V3Ni (Pm-3n, #223) / GGA-PBEsol / mean density of states in a window of roughly ±0.4 eV centred on EF: 1.329 states/eV per atom
CsLuTe2 (R-3m, #166) / r2SCAN+D3(BJ) / mean atomic volume: 38 A^3/atom
delafossite silver indium oxide / r²SCAN / E_f: -1.3 eV/atom
Zn2HfSnO6 (R3, #146), SL with (m, n) = (2, 2) / HSE (remark: doubtful: two programs disagree under PBEsol) / hole effective mass (harmonic mean over directions): 2.981 m₀
Mo2Pd3Au3 (Pmmn, #59), SL with (m, n) = (2, 2) / PET-OMat-S (machine-learned potential) / mean atomic volume: 16 A^3/atom
BaCaSi4 (P6/mmm), 1 + 1 superlattice / r²SCAN (remark: doubtful: differences from other cells or methods may come from unequal k-meshes, smearings or other settings) / bulk elastic modulus: 58 GPa
WPtCu (P4/nmm, #129) / MACE-MPA-0 (machine-learned potential) / mean atomic volume: 15 A^3/atom
CV2 (P-3m1, #164) / GGA-PBEsol (remark: doubtful: the average over energy may be far from the value at the Fermi level itself, and can even change the other way) / mean density of states in a window of roughly ±0.4 eV centred on EF: 0.646 states/eV per atom
TiTaRuCo3 (R3m, #160) / MACE-MPA-0 (machine-learned potential) / mean atomic volume: 13 A^3/atom
Ca4Mg3Cd (Im-3m) / r²SCAN / E_f: -0.1 eV/atom
Y2Co3RuSi2Ge2 (Pm, #6), SL with (m, n) = (2, 2) / PET-OMat-S (machine-learned potential) / bulk elastic modulus: 133 GPa
MnCdSe2 (P-6m2, #187), SL with (m, n) = (4, 4) / r²SCAN (remark: not the ground state) / mean atomic volume: 22 A^3/atom
BaLaNO (R3m, #160) / MACE-MPA-0+D3(BJ) (machine-learned potential) / E_f: -2.1 eV/atom
V4C2SnGe (P-3m1, #164), SL with (m, n) = (2, 2) / r²SCAN / E_f: -0.5 eV/atom
YRuPd (Imma, #74) / PBEsol+SOC / calculated band-gap energy: 0.0 eV
CoNiCuSn (Amm2, #38), SL with (m, n) = (1, 1) / PET-OMat-S (machine-learned potential) / bulk elastic modulus: 151 GPa
SrMg2Cu (Cmcm, #63) / r²SCAN / calculated density: 3.284 g/cc / mean NN distance: 2.873 Å / a-axis lattice constant: 4.321 Å / cell parameter along the b axis: 11.31 Å / c: 8.272 Å / Cu–neighbour distance averaged over the 9 closest atoms: 2.942 Å
CaPdAlGe (R3m) / DFT-LDA / calculated band-gap energy: 0.0 eV
TaNbCo (P4/nbm, #125), SL with (m, n) = (2, 2) / PET-OMat-S (machine-learned potential) / mean atomic volume: 16 A^3/atom
Ag2ScAlO4 (P2/c), 2 + 2 superlattice / AK13 / hole effective mass (harmonic mean over directions): 1.703 m₀
ZrTiMn2Co2 (P-4m2, #115), SL with (m, n) = (2, 2) / PBEsol+SOC / mean density of states in a window of roughly ±0.4 eV centred on EF: 1.298 states/eV per atom / highest spin moment of any atom: 0.932 Bohr magnetons / largest single-atom μ_orb (magnitude): 0.033 Bohr magnetons
Ni2CuAuSn8 (P4/mmm, #123), SL with (m, n) = (1, 1) / optB88-vdW / mean density of states in a window of roughly ±0.4 eV centred on EF: 0.437 states/eV per atom
silver(II) fluoride (Immm, #71) / r2SCAN+D3(BJ) / E_f: -1.2 eV/atom; vs measured: AgF2 (Pbca): formation enthalpy = -360 kJ/mol (298 K)
PdPtSi (P4/nmm, #129) / r2SCAN+rVV10 / mean atomic volume: 15 A^3/atom